Relaxed structures from a DFT study of Co on Ga's site at the threading edge (a-type) dislocation in GaN (P63mc)

They can include metastable forms and reference structures, such as a clean host or a free molecule. Learned potentials proposed many of the starting structures, and made any amorphous part.

The defect in the dipole's cell (CoGa339N340, net moment 2 μB), relaxed in r2SCAN:
680
Lattice="27.1054 0 -0.0001 1.511 27.6512 -0.0001 0 0 10.3674" pbc="T T T"
Ga 16.188 1.614 -0.001
Ga 19.52 1.555 -0.001
Ga 22.859 1.604 0
Ga 12.82 1.768 0
Ga 26.247 1.752 0
Ga 2.555 1.932 0
Ga 9.427 1.944 0
Ga 4.121 4.734 0.001
Ga 7.867 4.752 0.002
Ga 17.973 9.806 0.001
Ga 21.074 9.771 0.001
Ga 24.166 9.849 0.002
Ga 14.91 9.946 0
Ga 27.195 10.046 0.001
Ga 11.895 10.134 0.001
Ga 19.518 12.541 0
Ga 22.58 12.562 0.001
Ga 16.497 12.695 0
Ga 25.587 12.766 0
Ga 13.502 12.901 0
Ga 1.443 13.06 0
Ga 10.527 13.128 0
Ga 4.451 13.269 0
Ga 7.514 13.29 0
Ga 24.015 15.465 -0.001
Ga 15.083 15.669 0
Ga 26.976 15.771 0.002
Ga 12.083 15.868 0.002
Ga 2.892 15.977 0.003
Ga 9.048 16.018 0.003
Ga 5.968 16.059 0.003
Ga 16.745 18.421 0.003
Ga 25.318 18.481 0.007
Ga 13.71 18.609 0.004
Ga 1.263 18.686 0.005
Ga 10.628 18.749 0.004
Ga 4.373 18.798 0.004
Ga 7.507 18.817 0.003
Ga 18.896 21.103 0.025
Ga 23.174 21.13 0.007
Ga 15.596 21.286 -0.001
Ga 26.483 21.335 0.002
Ga 12.349 21.447 0.001
Ga 2.645 21.489 0.002
Ga 9.121 21.541 0.001
Ga 5.889 21.557 0.001
Ga 21.028 23.707 0.003
Ga 17.539 23.89 0.008
Ga 24.536 23.912 0.005
Ga 14.152 24.074 0.001
Ga 27.942 24.099 0.002
Ga 4.194 24.241 0.001
Ga 10.812 24.225 0
Ga 7.507 24.282 0
Ga 19.345 26.496 0
Ga 22.718 26.498 0.001
Ga 15.944 26.659 0.003
Ga 26.136 26.663 0.003
Ga 2.44 26.84 0.001
Ga 12.557 26.836 0.001
Ga 5.834 26.991 0
Ga 9.177 26.989 0
N 17.976 9.813 1.945
N 21.078 9.775 1.945
N 24.172 9.856 1.945
N 14.905 9.956 1.947
N 11.877 10.149 1.946
N 27.21 10.056 1.944
N 3.034 10.379 1.925
N 8.942 10.422 1.925
N 5.987 10.653 1.902
N 19.525 12.552 1.935
N 22.575 12.574 1.935
N 16.503 12.705 1.941
N 25.579 12.78 1.94
N 13.509 12.92 1.945
N 1.433 13.072 1.938
N 10.533 13.14 1.939
N 4.436 13.297 1.931
N 7.525 13.318 1.931
N 21.039 15.269 1.915
N 18.049 15.424 1.929
N 24.013 15.479 1.932
N 15.086 15.689 1.944
N 26.967 15.79 1.943
N 12.089 15.885 1.944
N 2.881 15.995 1.941
N 9.058 16.035 1.942
N 5.967 16.073 1.942
N 19.601 18.085 1.894
N 22.455 18.13 1.905
N 16.706 18.444 1.94
N 25.342 18.503 1.942
N 13.694 18.624 1.946
N 1.271 18.698 1.946
N 4.376 18.803 1.947
N 7.509 18.823 1.948
N 10.627 18.759 1.947
N 18.685 21.162 1.929
N 19.522 1.533 1.964
N 16.192 1.59 1.966
N 22.858 1.575 1.965
N 12.818 1.746 1.965
N 26.249 1.723 1.965
N 2.559 1.907 1.968
N 9.422 1.924 1.968
N 5.994 2.085 1.974
N 17.881 4.279 1.96
N 21.165 4.264 1.96
N 24.473 4.334 1.961
N 14.585 4.372 1.961
N 0.73 4.493 1.964
N 11.241 4.536 1.965
N 4.167 4.706 1.973
N 7.817 4.726 1.974
N 19.524 7.008 1.954
N 22.734 7.029 1.954
N 16.321 7.074 1.954
N 25.956 7.143 1.955
N 13.119 7.214 1.956
N 2.092 7.361 1.953
N 9.891 7.415 1.954
N 5.211 7.798 1.952
N 6.78 7.809 1.953
N 23.311 21.136 1.953
N 15.526 21.296 1.952
N 26.527 21.334 1.954
N 12.33 21.446 1.954
N 2.658 21.48 1.955
N 5.892 21.55 1.955
N 9.117 21.536 1.955
N 21.035 23.653 1.982
N 17.524 23.885 1.972
N 24.539 23.882 1.971
N 14.145 24.058 1.963
N 27.945 24.074 1.963
N 4.193 24.219 1.962
N 10.812 24.208 1.962
N 7.506 24.266 1.962
N 19.352 26.466 1.971
N 22.714 26.464 1.971
N 15.943 26.637 1.967
N 26.135 26.63 1.967
N 2.439 26.809 1.965
N 12.557 26.812 1.965
N 5.829 26.964 1.967
N 9.18 26.965 1.967
Ga 17.85 0.677 2.592
Ga 21.193 0.675 2.592
Ga 14.472 0.826 2.593
Ga 24.583 0.82 2.593
Ga 0.886 0.997 2.594
Ga 11.086 1.002 2.594
Ga 4.307 1.168 2.591
Ga 7.681 1.17 2.591
Ga 16.216 3.439 2.592
Ga 19.52 3.382 2.592
Ga 22.831 3.423 2.592
Ga 12.88 3.588 2.592
Ga 26.185 3.562 2.593
Ga 2.483 3.749 2.597
Ga 9.498 3.768 2.597
Ga 5.995 3.965 2.597
Ga 17.907 6.123 2.592
Ga 21.135 6.106 2.592
Ga 14.684 6.217 2.592
Ga 24.375 6.175 2.592
Ga 0.53 6.331 2.591
Ga 11.448 6.378 2.591
Ga 3.819 6.531 2.592
Ga 8.174 6.554 2.594
Ga 19.518 8.846 2.594
Ga 16.399 8.916 2.595
Ga 22.65 8.866 2.594
Ga 25.759 8.979 2.596
Ga 13.322 9.059 2.595
Ga 1.7 9.188 2.597
Ga 10.291 9.249 2.597
Ga 4.61 9.555 2.59
Ga 7.377 9.572 2.59
Ga 17.976 11.645 2.593
Ga 21.057 11.603 2.592
Ga 24.133 11.686 2.594
Ga 14.944 11.8 2.593
Ga 27.151 11.899 2.593
Ga 11.946 12.001 2.593
Ga 3.006 12.201 2.592
Ga 8.973 12.244 2.592
Ga 5.987 12.409 2.592
Ga 19.508 14.367 2.588
Ga 22.577 14.386 2.59
Ga 16.499 14.539 2.59
Ga 25.577 14.612 2.591
Ga 13.527 14.77 2.591
Ga 1.433 14.903 2.593
Ga 10.531 14.973 2.593
Ga 4.444 15.102 2.595
Ga 7.506 15.123 2.594
Ga 21.028 17.057 2.572
Ga 18.071 17.247 2.577
Ga 23.996 17.295 2.587
Ga 15.143 17.538 2.591
Ga 26.922 17.625 2.595
Ga 12.122 17.723 2.592
Ga 2.852 17.818 2.595
Ga 5.949 17.894 2.594
Ga 9.054 17.859 2.594
Ga 22.008 19.881 2.553
Ga 17.039 20.271 2.577
Ga 25.01 20.312 2.584
Ga 13.882 20.455 2.586
Ga 28.192 20.52 2.588
Ga 4.296 20.63 2.59
Ga 10.7 20.59 2.589
Ga 7.503 20.652 2.591
Ga 19.185 22.908 2.593
Ga 22.876 22.935 2.599
Ga 15.777 23.119 2.586
Ga 26.303 23.154 2.591
Ga 2.555 23.31 2.59
Ga 12.44 23.278 2.589
Ga 5.862 23.383 2.591
Ga 9.147 23.371 2.59
Ga 21.03 25.553 2.591
Ga 17.603 25.717 2.592
Ga 24.465 25.724 2.591
Ga 14.21 25.893 2.592
Ga 27.88 25.907 2.592
Ga 10.839 26.05 2.591
Ga 4.165 26.059 2.592
Ga 7.506 26.109 2.591
Co 19.728 19.809 2.717
N 17.911 6.127 4.546
N 21.128 6.113 4.545
N 14.709 6.217 4.545
N 24.35 6.181 4.544
N 0.449 6.322 4.541
N 11.533 6.365 4.542
N 3.562 6.49 4.522
N 8.437 6.511 4.523
N 19.516 8.842 4.538
N 16.402 8.906 4.538
N 22.644 8.861 4.538
N 13.34 9.043 4.538
N 25.743 8.968 4.536
N 1.663 9.167 4.532
N 10.332 9.225 4.534
N 4.539 9.54 4.502
N 7.453 9.557 4.503
N 17.967 11.63 4.532
N 21.057 11.592 4.531
N 24.142 11.671 4.532
N 14.938 11.784 4.535
N 27.158 11.882 4.533
N 11.942 11.98 4.537
N 3.003 12.194 4.524
N 8.979 12.237 4.525
N 5.989 12.373 4.513
N 19.5 14.347 4.519
N 22.59 14.367 4.521
N 16.494 14.527 4.529
N 25.591 14.596 4.529
N 13.519 14.749 4.537
N 1.442 14.891 4.532
N 10.524 14.961 4.534
N 4.451 15.085 4.529
N 7.5 15.106 4.53
N 21.046 17.011 4.491
N 18.088 17.244 4.511
N 23.996 17.284 4.514
N 15.154 17.52 4.537
N 26.917 17.614 4.537
N 12.124 17.711 4.54
N 2.852 17.809 4.538
N 5.947 17.888 4.538
N 9.05 17.851 4.539
N 21.857 19.872 4.544
N 17.137 20.256 4.545
N 24.933 20.308 4.542
N 13.912 20.453 4.547
N 28.17 20.523 4.547
N 4.289 20.636 4.546
N 10.707 20.591 4.547
N 7.502 20.656 4.546
N 17.846 0.7 4.559
N 21.196 0.7 4.559
N 14.472 0.851 4.557
N 24.584 0.851 4.556
N 0.886 1.027 4.558
N 11.086 1.027 4.558
N 4.312 1.202 4.562
N 7.676 1.202 4.563
N 19.519 3.398 4.553
N 22.829 3.442 4.553
N 16.217 3.455 4.553
N 12.888 3.603 4.554
N 26.177 3.583 4.553
N 2.47 3.764 4.561
N 9.512 3.779 4.561
N 5.995 4.025 4.574
N 20.279 19.869 4.56
N 19.215 22.946 4.567
N 22.857 22.962 4.57
N 15.789 23.131 4.557
N 26.292 23.172 4.559
N 2.551 23.33 4.554
N 12.443 23.293 4.554
N 5.861 23.4 4.552
N 9.146 23.386 4.552
N 21.032 25.582 4.568
N 17.606 25.742 4.56
N 24.465 25.756 4.559
N 14.21 25.918 4.557
N 27.88 25.938 4.557
N 4.168 26.089 4.557
N 7.505 26.132 4.556
N 10.835 26.076 4.557
Ga 4.885 7.715 5.086
Ga 7.111 7.731 5.088
Ga 16.188 1.614 5.183
Ga 19.52 1.556 5.183
Ga 22.86 1.604 5.183
Ga 12.82 1.768 5.184
Ga 26.247 1.752 5.184
Ga 2.555 1.933 5.184
Ga 9.427 1.945 5.183
Ga 5.995 2.119 5.181
Ga 17.881 4.293 5.182
Ga 21.162 4.281 5.182
Ga 14.591 4.386 5.18
Ga 24.466 4.353 5.18
Ga 0.711 4.508 5.178
Ga 11.262 4.545 5.178
Ga 4.121 4.734 5.185
Ga 7.867 4.752 5.185
Ga 19.522 7.013 5.182
Ga 22.72 7.034 5.181
Ga 16.333 7.076 5.181
Ga 25.911 7.145 5.18
Ga 13.166 7.212 5.179
Ga 1.946 7.352 5.18
Ga 10.042 7.402 5.18
Ga 17.973 9.807 5.184
Ga 21.074 9.771 5.184
Ga 24.166 9.849 5.186
Ga 14.91 9.946 5.184
Ga 27.195 10.046 5.185
Ga 11.895 10.134 5.184
Ga 3.012 10.377 5.18
Ga 8.968 10.418 5.18
Ga 5.99 10.577 5.168
Ga 19.519 12.542 5.184
Ga 22.58 12.562 5.186
Ga 16.496 12.695 5.183
Ga 25.589 12.765 5.184
Ga 13.502 12.9 5.184
Ga 1.443 13.06 5.183
Ga 10.527 13.128 5.184
Ga 4.451 13.269 5.183
Ga 7.514 13.29 5.184
Ga 21.039 15.253 5.182
Ga 18.054 15.423 5.181
Ga 24.02 15.463 5.184
Ga 15.082 15.669 5.183
Ga 26.978 15.77 5.185
Ga 12.083 15.867 5.186
Ga 2.893 15.977 5.187
Ga 9.048 16.018 5.187
Ga 5.968 16.059 5.186
Ga 19.652 18.091 5.175
Ga 22.426 18.101 5.187
Ga 16.741 18.421 5.184
Ga 25.325 18.482 5.19
Ga 13.708 18.609 5.187
Ga 1.266 18.687 5.189
Ga 10.628 18.749 5.187
Ga 4.374 18.798 5.187
Ga 7.507 18.817 5.187
Ga 18.852 21.118 5.172
Ga 23.229 21.144 5.19
Ga 15.582 21.288 5.183
Ga 26.495 21.335 5.183
Ga 12.346 21.448 5.183
Ga 2.649 21.489 5.184
Ga 9.12 21.542 5.184
Ga 5.89 21.557 5.184
Ga 21.03 23.704 5.196
Ga 17.532 23.898 5.189
Ga 24.54 23.919 5.192
Ga 14.149 24.076 5.184
Ga 27.944 24.101 5.186
Ga 4.195 24.242 5.184
Ga 10.812 24.225 5.184
Ga 7.507 24.283 5.184
Ga 19.346 26.496 5.184
Ga 22.718 26.498 5.184
Ga 15.943 26.661 5.186
Ga 26.137 26.665 5.186
Ga 2.44 26.84 5.185
Ga 12.556 26.837 5.185
Ga 5.834 26.991 5.183
Ga 9.177 26.99 5.183
N 19.521 1.533 7.148
N 16.192 1.589 7.149
N 22.858 1.576 7.149
N 12.818 1.746 7.149
N 26.25 1.725 7.148
N 17.881 4.279 7.144
N 21.165 4.265 7.143
N 24.473 4.335 7.145
N 14.585 4.372 7.145
N 0.731 4.494 7.147
N 11.242 4.536 7.148
N 19.524 7.009 7.137
N 22.734 7.03 7.137
N 16.321 7.075 7.138
N 25.956 7.144 7.138
N 13.119 7.214 7.14
N 2.093 7.361 7.136
N 9.891 7.415 7.138
N 5.211 7.797 7.136
N 6.78 7.809 7.136
N 17.976 9.815 7.129
N 21.078 9.777 7.128
N 24.171 9.857 7.129
N 14.905 9.957 7.131
N 11.877 10.148 7.13
N 27.211 10.055 7.127
N 3.034 10.378 7.109
N 8.942 10.421 7.109
N 5.987 10.653 7.085
N 19.526 12.558 7.119
N 22.574 12.579 7.119
N 16.503 12.707 7.125
N 25.581 12.776 7.123
N 13.509 12.92 7.128
N 1.435 13.07 7.122
N 10.533 13.14 7.123
N 4.437 13.297 7.115
N 7.526 13.318 7.115
N 21.038 15.289 7.101
N 18.049 15.429 7.113
N 24.022 15.472 7.115
N 15.085 15.688 7.127
N 26.971 15.786 7.126
N 12.089 15.884 7.128
N 2.884 15.994 7.125
N 9.058 16.035 7.126
N 5.969 16.072 7.125
N 19.576 18.107 7.085
N 22.488 18.125 7.094
N 16.698 18.444 7.123
N 25.36 18.502 7.127
N 13.689 18.624 7.129
N 1.281 18.698 7.13
N 4.38 18.803 7.131
N 7.51 18.823 7.131
N 10.625 18.759 7.131
N 18.595 21.156 7.105
N 23.467 21.18 7.118
N 15.499 21.301 7.136
N 26.573 21.342 7.135
N 12.321 21.448 7.137
N 2.673 21.483 7.137
N 9.116 21.537 7.138
N 5.897 21.551 7.138
N 14.141 24.062 7.146
N 27.952 24.08 7.147
N 4.196 24.222 7.146
N 10.811 24.209 7.145
N 7.507 24.267 7.145
N 2.441 26.812 7.149
N 12.556 26.813 7.149
N 2.559 1.908 7.151
N 9.422 1.924 7.152
N 5.995 2.086 7.158
N 4.168 4.707 7.156
N 7.818 4.726 7.157
N 21.035 23.643 7.169
N 17.518 23.886 7.154
N 24.554 23.902 7.156
N 19.351 26.464 7.155
N 22.715 26.464 7.155
N 15.942 26.637 7.151
N 26.139 26.636 7.15
N 5.83 26.965 7.151
N 9.18 26.966 7.151
Ga 19.916 19.933 7.669
Ga 22.144 19.951 7.67
Ga 17.85 0.676 7.776
Ga 21.192 0.675 7.776
Ga 14.472 0.826 7.777
Ga 24.585 0.824 7.777
Ga 0.887 0.999 7.778
Ga 11.085 1.002 7.778
Ga 4.308 1.169 7.775
Ga 7.681 1.171 7.775
Ga 16.216 3.439 7.776
Ga 19.52 3.382 7.776
Ga 22.831 3.423 7.776
Ga 12.88 3.588 7.776
Ga 26.186 3.564 7.776
Ga 2.483 3.749 7.78
Ga 9.498 3.768 7.78
Ga 5.995 3.965 7.781
Ga 17.907 6.123 7.776
Ga 21.135 6.107 7.776
Ga 14.684 6.217 7.775
Ga 24.375 6.176 7.775
Ga 0.53 6.331 7.775
Ga 11.448 6.378 7.775
Ga 3.819 6.531 7.776
Ga 8.174 6.554 7.777
Ga 19.519 8.847 7.778
Ga 16.4 8.917 7.778
Ga 22.65 8.867 7.778
Ga 25.758 8.98 7.779
Ga 13.323 9.059 7.779
Ga 1.701 9.187 7.781
Ga 10.291 9.248 7.78
Ga 4.61 9.555 7.774
Ga 7.378 9.572 7.773
Ga 17.978 11.648 7.777
Ga 21.057 11.606 7.776
Ga 24.132 11.688 7.777
Ga 14.945 11.801 7.777
Ga 27.152 11.897 7.777
Ga 11.946 12.001 7.776
Ga 3.007 12.2 7.776
Ga 8.973 12.243 7.776
Ga 5.987 12.409 7.776
Ga 19.511 14.375 7.772
Ga 22.574 14.395 7.773
Ga 16.5 14.54 7.774
Ga 25.582 14.606 7.775
Ga 13.526 14.769 7.775
Ga 1.436 14.901 7.777
Ga 10.531 14.972 7.777
Ga 4.445 15.101 7.779
Ga 7.507 15.122 7.778
Ga 21.035 17.085 7.754
Ga 18.06 17.248 7.768
Ga 24.014 17.287 7.773
Ga 15.136 17.536 7.775
Ga 26.934 17.622 7.778
Ga 12.119 17.722 7.776
Ga 2.858 17.816 7.779
Ga 5.951 17.893 7.778
Ga 9.054 17.859 7.777
Ga 16.994 20.266 7.776
Ga 25.076 20.317 7.782
Ga 13.867 20.456 7.772
Ga 28.216 20.521 7.774
Ga 4.304 20.63 7.775
Ga 10.696 20.59 7.774
Ga 7.505 20.652 7.775
Ga 19.163 22.911 7.778
Ga 22.901 22.934 7.779
Ga 15.768 23.12 7.771
Ga 26.312 23.158 7.771
Ga 2.559 23.312 7.773
Ga 12.438 23.279 7.772
Ga 5.864 23.384 7.774
Ga 9.146 23.371 7.774
Ga 21.031 25.549 7.774
Ga 17.601 25.718 7.777
Ga 24.47 25.733 7.778
Ga 14.208 25.895 7.776
Ga 27.883 25.911 7.776
Ga 4.166 26.061 7.775
Ga 7.506 26.11 7.775
Ga 10.839 26.051 7.775
N 17.846 0.7 9.743
N 21.196 0.701 9.743
N 14.472 0.85 9.741
N 24.584 0.85 9.741
N 0.886 1.027 9.742
N 11.086 1.026 9.742
N 4.312 1.202 9.746
N 7.676 1.202 9.746
N 19.519 3.398 9.737
N 22.829 3.442 9.737
N 16.216 3.455 9.737
N 12.888 3.602 9.738
N 26.177 3.583 9.737
N 2.47 3.764 9.745
N 9.512 3.779 9.745
N 17.911 6.127 9.729
N 21.128 6.113 9.729
N 14.708 6.217 9.728
N 24.35 6.181 9.728
N 0.449 6.322 9.725
N 11.533 6.365 9.726
N 3.562 6.49 9.706
N 8.437 6.511 9.707
N 19.515 8.841 9.722
N 16.402 8.906 9.722
N 22.644 8.861 9.721
N 13.34 9.043 9.721
N 25.743 8.968 9.72
N 1.662 9.167 9.716
N 10.332 9.225 9.717
N 4.538 9.54 9.686
N 7.453 9.557 9.687
N 17.967 11.63 9.715
N 21.056 11.591 9.715
N 24.141 11.671 9.715
N 14.938 11.784 9.719
N 27.158 11.882 9.717
N 11.942 11.98 9.72
N 3.003 12.195 9.708
N 8.979 12.237 9.709
N 5.988 12.374 9.697
N 19.499 14.344 9.702
N 22.589 14.366 9.703
N 16.494 14.527 9.713
N 25.589 14.597 9.714
N 13.519 14.749 9.72
N 1.441 14.892 9.716
N 10.524 14.961 9.718
N 4.451 15.085 9.713
N 7.5 15.106 9.714
N 21.039 17.007 9.667
N 18.09 17.244 9.696
N 23.988 17.287 9.702
N 15.155 17.52 9.72
N 26.913 17.614 9.721
N 12.125 17.711 9.724
N 2.851 17.809 9.722
N 5.947 17.888 9.722
N 9.05 17.851 9.723
N 20.247 19.85 9.702
N 21.808 19.863 9.719
N 17.153 20.253 9.734
N 24.914 20.309 9.742
N 13.916 20.453 9.734
N 28.165 20.523 9.734
N 4.287 20.636 9.731
N 10.708 20.591 9.731
N 7.502 20.656 9.731
N 19.221 22.939 9.746
N 15.791 23.13 9.741
N 26.29 23.171 9.741
N 2.55 23.33 9.738
N 12.444 23.293 9.738
N 5.86 23.4 9.736
N 9.146 23.385 9.736
N 17.608 25.738 9.745
N 24.464 25.754 9.746
N 14.211 25.917 9.741
N 27.879 25.937 9.741
N 4.168 26.089 9.741
N 7.505 26.132 9.74
N 10.835 26.075 9.741
N 5.995 4.025 9.758
N 22.853 22.957 9.751
N 21.033 25.585 9.75
Ga 4.884 7.715 10.27
Ga 7.111 7.731 10.271
Ga 5.995 2.119 10.365
Ga 17.881 4.293 10.365
Ga 21.162 4.28 10.365
Ga 14.591 4.386 10.364
Ga 24.466 4.353 10.364
Ga 0.711 4.507 10.362
Ga 11.262 4.545 10.362
Ga 19.522 7.013 10.366
Ga 22.72 7.034 10.365
Ga 16.333 7.076 10.365
Ga 25.911 7.145 10.363
Ga 13.166 7.212 10.363
Ga 1.946 7.352 10.364
Ga 10.042 7.402 10.364
Ga 3.012 10.377 10.363
Ga 8.968 10.418 10.363
Ga 5.989 10.577 10.352
Ga 21.037 15.253 10.362
Ga 18.055 15.424 10.364
Ga 19.655 18.097 10.364
Ga 22.408 18.109 10.356
